{"formula": "NiAl14", "sg": "P42/mnm, #136", "xc": "r²SCAN", "mean Bader effective charge QB of Ni [e]": -1.83, "mean Bader effective charge QB of Al [e]": 0.13}
{"formula": "SrPt", "sg": "P63/mmc", "xc": "r²SCAN", "CIELAB lightness L*": 60, "CIELAB red-green coordinate a*": 8, "color parameter b*": -9, "metric chroma C*ab": 12}
{"formula": "Tl2SrNb2O7", "sg": "C2/m", "xc": "r2SCAN+rVV10", "shortest Nb–O bond length [Å]": 1.86, "shortest Tl–O bond length [Å]": 2.58, "shortest Sr–O bond length [Å]": 2.73}
{"formula": "Ta2WTe2Se4", "sg": "P3m1, #156", "xc": "r2SCAN+rVV10", "current spin polarization [%]": 3}
{"formula": "Co3Cr(PO4)4", "sg": "Pm, #6", "xc": "r2SCAN+U", "E_above_hull [meV atom⁻¹]": 46, "density ρ [g/cc]": 3.82}
{"formula": "Zn3BeS4", "sg": "I-42m", "xc": "GW (G0W0@r2SCAN)", "theoretical lowest direct bandgap [eV]": 4.42, "Z_VBM": 0.79, "Z_CBM": 0.81, "theoretical band gap with SOC [eV]": 4.40, "theoretical minimum direct band gap with spin-orbit coupling [eV]": 4.40}
{"formula": "Zr2Zn3In", "sg": "Fmmm, #69", "xc": "r²SCAN", "avg. Bader vol. (Zr) [Å^3]": 16.5, "avg. Bader vol. (Zn) [Å^3]": 17.8, "avg. Bader vol. (In) [Å^3]": 23.4}
{"formula": "Ag8Zn2In", "sg": "C2/m", "xc": "r²SCAN", "volume-specific absorption cross-section σ_abs/V of a small sphere in H₂O (400–700 nm) [μm²/μm³]": 22, "volume-specific absorption cross-section σ_abs/V of a small sphere in H₂O (700–1350 nm) [μm²/μm³]": 1.0}